Simulation summary

Formula  Symmetry  Method  Remark  Incompressibility [GPa]
monoclinic Ni3RuSiGe  Pm, monoclinic  PET-OMat-S (machine-learned potential)  -  192
TiMoCoAl  F-43m  DFT-PBEsol  -  166
BaSrSnO4  Cmcm  rigid-ion Morse (force field)  -  104
tetragonal SnSrBaGeN4  I-4, tetragonal  DFT-PBEsol  -  98
tetragonal CrMo2W  P4mm, tetragonal  DFT-PBEsol  -  287
orthorhombic Sn3PtBa  Fmm2, orthorhombic  SevenNet-l3i5 (machine-learned potential)  -  66
Fe5Al4Si  P4/mmm  DFT-r2SCAN  doubtful: it relaxed to a cell whose proportions differ from the given one's by over 8%  102
AgHg2BSe4  I-4  DFT-PBEsol  -  63
orthorhombic Pd4PtMg  Cmmm, orthorhombic  DFT-PBEsol  -  182
GaVO4  C2/m  PET-MAD-S 1.6+D3(BJ) (machine-learned potential)  -  157
orthorhombic Rh5Lu2B4  Fmmm, orthorhombic  DFT-PBEsol  -  207
tetragonal NiCu4  I4/m, tetragonal  DFT-r2SCAN  -  176